A free-standing 0.56 nm diameter [2-1-10] nanowire of Cu$_2$Al$_3$ in P-3m1 (7 atoms per repeat, as Al4Cu3) was studied in RPBE on rescaled r2SCAN geometries (remark: not checked against measurements), where its E − E$_{bulk}$ per atom (0 K, μ of excess atoms set to that of metallic Cu) equals 0.724 eV per atom and its surface energy per nominal area at 0 K (excess atoms referenced to Cu metal) equals 1.08 J m-2. A free-standing 0.97 nm diameter [2-1-10] nanowire of VSi2 in P6222 (27 atoms per repeat, as V9Si18) was studied in RPBE on rescaled r2SCAN geometries (remark: not checked against measurements; partly reconstructed from the ideal cut), where its per-atom excess energy E$_{exc}$ vs. bulk (0 K) equals 0.629 eV per atom and its energy relative to bulk, normalised to the nominal surface area (T = 0 K) equals 1.92 J m-2.